With ωB97M-V without VV10//ωB97X-D3(BJ), we obtain for gaseous SiHFCl (name: chlorofluorosilyl radical) a permanent dipole moment of 1.26 D. Calculations on a free pair of neutral silver and tin atoms (lowest-energy state found, μ > 0 for Sn(δ+) polarity) with scalar-relativistic r2SCAN yield a μ at 0.35 Å separation of -1.29 D, a μ at 0.4 Å separation of -1.30 D, a μ at 0.45 Å separation of -1.56 D, a μ at 0.5 Å separation of -2.05 D, a μ at 0.6 Å separation of 1.11 D and a μ at 0.7 Å separation of 0.87 D. With ωB97M-V without VV10//ωB97X-D3(BJ), we obtain for gaseous W(C6H6)(CO)2 (name: (benzene)dicarbonyltungsten) a permanent dipole moment of 4.02 D. Calculations on gaseous Nb(SiCl3)F4 with ωB97X-D3(BJ) yield a total dipole moment of 0.83 D.